* K<sub>6</sub>Fe<sub>2</sub>Ge<sub>5</sub>As<sub>7</sub> (space group Cm): r2SCAN density 3.93 g/cm^3, energy relative to the most stable decomposition products 57 meV per atom, cohesive energy 3.06 eV/atom
* Ba<sub>4</sub>CoZnAs<sub>4</sub> (space group P-1): r2SCAN theoretical minimum direct band gap 0.91 eV
* CuGaSi<sub>2</sub>P<sub>4</sub> (space group I-42m): r2SCAN enthalpy of formation -0.33 eV/atom
* Li<sub>2</sub>C<sub>2</sub>O<sub>4</sub> (space group C2/m): G0W0 with the Bethe-Salpeter equation (from r2SCAN) (remark: estimated for the indirect exciton, with the direct one at 4.00 eV) theoretical G0W0+BSE optical gap 3.72 eV